diamond(111), with one H on each top C atom, band of the C-H stretch of CH bonded to three C (the lower in wavenumber of 2 such; one mode per cell) at the reacting site after the step C-H* + Hf(NMe2)4 → C-Hf(NMe2)3* + HNMe2, 0.9 nm² cell by DFT (PBEsol) (remark: not checked against measurements; the product may have lower forms; rough, from few k-points) => IR band intensity per simulation cell (sum over both field directions parallel to the surface) 13 km/mol
α-cristobalite SiO2(101) surface with 4.9 single silanol groups per nm², band of the Si-O stretch of O bonded to Hf and Si (mixed with the Hf-O stretch of O bonded to Hf and Si; one mode per cell) at the reacting site after the step O-HfCl3* + tBuOH → O-HfCl2(OtBu)* + HCl (earlier: HfCl4 binds at O-H and loses Cl as HCl), A_cell = 1.6 nm² by r2SCAN+rVV10 (remark: not checked against measurements; the product may have lower forms) => I_IR per cell (E ⊥ surface) 150 km/mol